[r²SCAN+rVV10] Ti adatom on a free-standing 1H-WSe2 monolayer with a nearest-neighbour Se divacancy in the top layer, adsorbed state for incidence from below: Bader charge of Ti = 1.35 e, Hirshfeld spin population of Ti, N↑ − N↓ = 0.00 μ_B, total spin moment of the cell = 0 μ_B, nearest-neighbor Ti–Se distance = 2.31 Å, nearest-neighbor Ti–W distance = 2.48 Å
[DFT-PBEsol] Ba-substituted polar orthorhombic HfO2 with Ba on 3.12% of cation sites and 1.56% of the O sites vacant to compensate it, film orientation (111), +3% biaxial strain, Hf31BaO63 simulation cell, one quasi-random structure (remark: not checked against measurements): a lattice parameter = 5.322 Å, lattice constant b = 5.086 Å, unit-cell parameter c = 5.115 Å
[DFT-PBEsol] isolated copper adatom on a two-layer pseudomorphic copper film on the (111) surface of iridium (remark: the same calculation in r2SCAN+rVV10 missed its lab check on metal adatoms; the added element's arrangement is assumed): E_ads (vs. isolated atom, negative = bound) = -3.126 eV
[DFT (LDA)] orthorhombic antipolar HfO2 (space group No. 61, Pbca) containing lanthanum on 3.12% and tantalum on 3.12% of its cation sites, stress-free, Hf30LaTaO64 SQS supercell, one configuration (remark: not checked against measurements): E − E_Pca2_1 = -19.2 meV per formula unit
[DFT-HSE06] Si2ON2 [Cmc21], interstitial As (remark: a lower state may be missing; the host's gap may be too narrow; this method missed its lab check): ε(0/-) − E_v = 3.97 eV, E_c − ε(0/-) = 2.63 eV, ε(-/3-) − E_v = 4.83 eV, E_c − ε(-/3-) = 1.76 eV
[HSE06 on r²SCAN geometries] amorphous mixed oxide of indium, gallium and zinc in the atomic proportions 1:2:1, O atom (bonded to 2 In and 1 Ga at 1.79 to 2.21 Å), defect-free, melt-quenched sample 3 (remark: such values missed their lab check; a learned potential made the glass): ¹⁷O quadrupolar coupling constant C_Q = 4.13 MHz
[transition-state theory on r²SCAN+rVV10] Si(100)-(2×1):H with one H on each dimer atom, etch step (*Si)2(*SiH)SiCl + Cl2(g) → (*Si)2SiCl2 + *SiHCl (Cl2 breaking the Si-Si dimer bond), 1.18 nm^2 surface supercell (remark: this method missed its lab check on barriers; a lower path may exist): base-10 logarithm of the forward rate per unoccupied site in s⁻¹, from the gas at 1 Torr, 25 °C = -0.1, base-10 logarithm of the forward rate per unoccupied site in s⁻¹, from the gas at 1 Torr, 250 °C = 1.1, base-10 logarithm of the forward rate per unoccupied site in s⁻¹, from the gas at 1 Torr, 600 °C = 1.9, lg(k/s⁻¹) at 25 °C, reactant already adsorbed = 5.8, lg(k/s⁻¹) at 250 °C, reactant already adsorbed = 8.6, lg(k/s⁻¹) at 600 °C, reactant already adsorbed = 10.0
[DFT-r2SCAN] lanthanum disilicide [I41/amd], La(i) (remark: not checked against measurements; its lowest form is La on Si's site plus Si interstitial): effective E_f of the defect in stoichiometric material at 300 °C = 7.15 eV, pair binding energy for La on Si's site and Si interstitial (positive = bound) = 1.27 eV
[HSE06 on r²SCAN geometries] low-density amorphous InGaZnO4 (5.53 g/cm³), O atom (bonded to 2 Ga and 1 Zn; 3.64 Å from the defect) at interstitial H (charge -1; as H on metal; nearest metals Zn at 1.6 Å, Zn at 1.7 Å, In at 2.3 Å, Ga at 3.3 Å and Zn at 3.5 Å) (remark: such values missed their lab check; a learned potential made the glass; usually not the lowest form at this charge): ¹⁷O quadrupolar coupling constant C_Q = 5.73 MHz
[DFT-r2SCAN] O vacancy with added H and OH near the interface of amorphous SiO2 on amorphous InGaZnO4 (model 2), within non-crystalline SiO2, 1.7 Å from interface no. 1 (remark: one site in one model; this method missed its lab check): equilibrium Si-H bond length, charge state 0 = 1.456 Å, harmonic-approximation Si-H stretch wavenumber ν̃ at q = 0 = 2372 cm-1, anharmonic ν(Si-H), q = 0 = 2310 cm-1, harmonic ω(Si-D) at charge state 0 = 1707 cm-1, anharmonic Si-D stretching frequency, charge state 0 = 1674 cm-1
[HSE06 on r²SCAN geometries] amorphous In2O3, O atom (bonded to 4 In at 2.10 to 2.42 Å), defect-free, melt-quenched sample 4 (remark: such values missed their lab check; a learned potential made the glass): ¹⁷O quadrupolar coupling constant C_Q = 4.09 MHz
[DFT-PBEsol] RuAl [Pm-3m], randomly placed interstitial N atoms, 6.1 per 100 lattice sites: electronic density of states at the Fermi energy, N(E_F) = 0.75 states/(eV atom)